Calculated properties

Q: What does HSE06 give for a complex of substitutional boron and substitutional platinum in Si (charge 0, spin 1/2, about C3v symmetry, nucleus: Si with 3 Si at 2.37 to 2.39 Å and 1 Pt at 2.38 Å, 3.9 Å from the atom with the most spin, mean of 3 alike) (remark: the isotropic part lacks core polarization)?
A: The ²⁹Si isotropic hf coupling (Axx + Ayy + Azz)/3 is -13.3 MHz and the A_dip(²⁹Si) (A∥ = A_iso + 2A_dip) is -2.95 MHz.